Crystal	Space group	System	Functional	Remark	Surface energy [J/m²]
monoclinic Sc2WC3	C2/m, no. 12	(10-1) surface plane	r²SCAN	-	1.32
tetragonal Zr8N7	P4/mmm, no. 123	(100) surface plane	r²SCAN	-	1.60
orthorhombic LaOS	Cmce, no. 64	(111) surface plane	r²SCAN	-	0.81
rhombohedral Na4Pb2Sb2IBr	R3m, no. 160	(11-23) surface plane	r2SCAN+rVV10	may be polar	0.49